PBEsol run on TiIrPt2 (P4/mmm) finished: lowest optical phonon at the zone centre (negative if imaginary) = 119.8 cm⁻¹, resistivity from phonons at 300 K (in the basal plane) = 19.74 μΩ cm, resistivity from phonons at 300 K (along c) = 14.37 μΩ cm, electron-phonon coupling constant λ = 0.323, electrons' mean free path at 300 K = 7.459 nm
LDA run on AuTlBr₄ (C2/m), -1.5% biaxial strain in the (010) plane (remark: doubtful: differences from other cells or methods may come from unequal k-meshes, smearings or other settings) finished: lowest optical phonon at the zone centre (negative if imaginary) = 37.69 cm⁻¹
HSE06 run on ilmenite-type NaMnCl₃, -3% biaxial strain in the (11-20) plane finished: lowest optical phonon at the zone centre (negative if imaginary) = 85.58 cm⁻¹
r²SCAN run on ScGa₄AlAs₆ (P3m1) finished: lowest optical phonon at the zone centre (negative if imaginary) = 24.20 cm⁻¹